The (001) surface of TiTaO4 in P2/c (5.0 Å film) was studied in r2SCAN+SOC, where its maximum atom-resolved spin moment equals 0.506 Bohr magnetons and its largest magnitude of the atomic orbital moment μL equals 0.052 Bohr magnetons.